Calculated properties

- Ca(SH)Cl (C2/m): r2SCAN+rVV10 electron affinity EEA of the free-standing monolayer 1.61 eV, monolayer thickness t (top to bottom atomic plane) 5.32 Å, bulk interlayer spacing 6.02 Å, min. interlayer contact length 2.57 Å
- tetragonal La3AgZn2 intermetallic (P4/mmm), (103) facet, outermost layer La3AgZn2, subsurface La3AgZn2: r2SCAN work function 3.10 eV
- monoclinic silver(I) sulfite (001) (P21/c), outermost layer O, subsurface Ag, from the bulk band edges: r2SCAN ionization energy 6.16 eV
- cubic diindium trioxide, Ga(In)–Al(In) complex: PBE0 binding energy Eb for Al(In)⁺ + Ga(In)⁰ → (Al(In)–Ga(In))⁺ (positive = bound) 0.12 eV, binding energy Eb for Al(In)⁰ + Ga(In)⁰ → (Al(In)–Ga(In))⁰ (positive = bound) -0.14 eV
- tetragonal TaSiSe (P4/nmm): r2SCAN+rVV10 monolayer strain on release from the crystal 0.0 %, bulk interlayer spacing 9.52 Å, min. interlayer contact length 3.89 Å
- tetragonal ordered Ga0.5Al0.5Sb (P-4m2), v(Sb) center: r2SCAN+rVV10 with HSE06 band edges ZPL (h⁺ capture at q = -1) 0.60 eV, lattice relaxation energy for hole capture by the -1 charge state 0.30 eV, average vibrational quantum for hole capture by a center of charge -1 10 meV, lower bound on the HR factor for hole capture at charge -1 29.4, crossing-point barrier for nonradiative multiphonon hole capture by the center in charge state -1 0.07 eV, free-to-bound emission peak (radiative hole capture, initial q = -1) 0.30 eV
- Ba3InSe4Br (I4/mcm), La on Ba's site, site 8h at 0.15 0.65 0, in the growth that favours it most: r2SCAN+rVV10 with HSE06 band edges charge-state +1 formation energy (EF at the VB maximum) -1.26 eV, charge-state -1 formation energy (EF at the VB maximum) 4.06 eV
- monoclinic WO(P2O7) (C2/m), N(O) center, site 4i at 0.37 0 0.19: HSE06 ε(0/+) − Ev 0.54 eV, donor ionization energy (0/+) 3.05 eV, acceptor ionization energy (−/0) 1.57 eV, Ec − ε(−/0) 2.02 eV
- trigonal BiTiSbO6 (10-10) (P-31c), outermost layer half a layer of Bi2O4, subsurface TiSb: r2SCAN γ_surf 1.09 J/m²
- PtAuF6 (P-1), (100) surface, ending in half a plane of AuF2 over F, from the bulk band edges: HSE06 E_vac − E_CBM 6.90 eV
- monoclinic nickel manganese oxide NiMn2O6 (C2/m): HSE06 calculated Eg (monolayer) 3.29 eV
- Ge0.5Mo0.5O2 (P42/mnm), randomly mixed alloy: HSE06 calculated energy gap 0.88 eV
- monoclinic ordered Ga0.125Al0.875N (Cm), N diffusion via vacancies, ion charge: -3, path: the easiest that leads in all three directions: r2SCAN on a learned potential's paths energy barrier for 3D migration 3.38 eV
- trirutile zinc antimonate, Li(Zn) center, in the growth that favours it most: r2SCAN with HSE06 band edges (remark: further charges may be stable) charge-state 0 formation energy (EF at the VB maximum) 2.18 eV, charge-state -1 formation energy (EF at the VB maximum) 2.75 eV
- BaP2O6 (P212121): r2SCAN formation energy per atom -2.74 eV per atom
- orthorhombic magnesium mercury selenide MgHg2Se3 (Imm2), v(Se) center, site 4d at 0 0.16 0.25: r2SCAN+rVV10 with HSE06 band edges (remark: further charges may be stable) ε(0/2+) − Ev 0.72 eV, Ec − ε(0/2+) 0.25 eV